r²SCAN on r²SCAN+rVV10 geometries run on O-precovered Ru(0001) (0.25 ML, hcp sites, 2×2), F atom (bonded to 2 Ru of the surface) of the adsorbed product of the step WF6 → WF5* + F*, at a coverage of 0.99/nm² (remark: the product may have lower forms) finished: Bader atomic charge q(F) in the electronic ground state = -0.64 e, atoms-in-molecules (AIM) charge on F with the core vacancy present and its charge counted = -0.03 e, adsorbate Bader electron gain in the core-hole state (overstates charge transfer) = 0.46
GGA-PBEsol run on pristine fcc Cu, mode I loading normal to (771) at 0 K, fixed cross-section, no shear, slip suppressed by the minimum cell size, tension positive finished: normal stress at 18% strain = 20.9 GPa, normal stress at 21% strain = 21.8 GPa, normal stress at 24% strain = 22.4 GPa, normal stress at 27% strain = 22.7 GPa, normal stress at 30% strain = 22.9 GPa, normal stress at 33% strain = 23.0 GPa
r²SCAN+rVV10 run on one Fe atom adsorbed on Si(111) with each topmost Si atom capped by a single Cl (remark: this method missed its lab check on barriers; the adatom is metastable, as it's lower once it enters or rearranges the surface; it may sink or react before it hops) finished: adatom migration barrier for hopping in the most favourable direction = 0.799 eV
PBEsol on HSE06 geometries run on monoclinic HfO2 (P21/c), Si on Hf's site next to Y on Hf's site, charge 0, spin 1/2, about C1 symmetry, nucleus: Si with 5 O at 1.67 to 1.84 Å, part of the defect, 2.95 Å from the atom with the most spin (remark: a lower, rearranged state exists) finished: atomic spin population (Voronoi partitioning) = -0.002 electrons
HSE run on a-HfO2/a-SiO2 stack, Hf atom (bonded to 5 O at 1.93 to 2.36 Å; 4.0 Å from the defect's centre; 0.7 Å into the amorphous HfO2 from the interface) at an O vacancy with added H (charge +3; 0.9 Å into the amorphous HfO2 from the interface) in a stack (remark: one small model of the interface; includes a wider rearrangement of the stack; atoms move off their sites; the passivant doesn't stay bonded at the defect) finished: ground-state intrinsic atomic orbital (IAO) charge on the hafnium atom = 1.67 e
RPBE//rev-vdW-DF2 run on the reaction RuH2(PF3)2* → RuH2(PF3)* + PF3* on Al/Ru-terminated RuAl(110) (remark: this method puts whole depositions too far uphill; a bond is so stretched that an adsorbate may be little more than its pieces; a ligand is bound by another atom than usual) finished: ΔrE for separately adsorbed species = -0.44 eV
r²SCAN+rVV10 run on substrate-free ZrO2 film 6 cation layers thick, cut parallel to the (-111) plane of the monoclinic P21/c crystal, with 2 H2O taken up on each face, doped with 1 Ti for Zr per 44 Å² cell, dopants in the outermost cation layer (remark: not checked against measurements) finished: average ECN of Ti = 4.7, average Ti bond length = 1.913 angstrom, average Bader charge on the titanium atoms = 2.30 e, avg. bond-vector change (far from dopants) = 0.01 angstrom
r²SCAN run on amorphous In-Ga oxide (In:Ga = 3:1), O atom (bonded to 3 In; 1.70 Å from the defect) at interstitial H (charge -1; as a hydroxyl; nearest metals In at 2.6 Å, In at 2.6 Å, In at 3.0 Å, In at 3.0 Å and Ga at 3.2 Å) (remark: such values missed their lab check; a learned potential made the glass; it may ionize in a larger cell; metals trap two of the electrons, and in HSE06 such forms are almost never as stable as charge +1; includes a lasting rearrangement of the glass) finished: ¹⁷O quadrupolar coupling constant C_Q = 3.39 MHz, electric field gradient asymmetry parameter = 0.77